Computed values

According to PET-OMAD-S+D3(BJ) (machine-learned potential), hexagonal ordered AlTe0.5Se0.5 (P-6m2, hexagonal) has an average volume per atom of 26.1 Å^3/atom.
According to PBE+D3(BJ), Ga2B2N3P (P3m1) has a formation energy per atom of -0.13 eV per atom.
According to DFT (LDA), Mo (Im-3m) has a density of states within about 0.2 eV of the Fermi energy of 0.623 states/eV per atom, a ⟨v_F⟩ of 8.095 10⁵ m/s, a G_VRH of 129.2 GPa, a modulus of elasticity (Hill average) of 338.2 GPa, an elastic stiffness c11 of 517.4 GPa and an elastic stiffness c12 of 183.6 GPa. In experiments on it, the shear modulus is 120 GPa (bcc), the Young's modulus is 324 GPa (bcc), the C11 is 459 GPa (single crystal, 298 K) and the C12 is 172 GPa (bcc, single crystal, 300 K, adiabatic).
According to PET-MAD-S 1.6 (machine-learned potential), orthorhombic Zr2TaNbN4 (Pmm2, orthorhombic) (-1% biaxial strain in the (001) plane) has a strain-induced change in total energy of 3.851 meV per atom and an average in-plane stress (tensile positive) of -5.597 GPa.